Formula  Symmetry  Functional  Birefringence  Index of refraction
wolframite InTaO4  P2/c  r2SCAN, of the electrons alone, at long wavelengths  0.079  2.121
hexagonal Ba₃O₉TiWZn  P6₃mc, #186  HSE06, of the electrons alone, at long wavelengths  0.013  2.028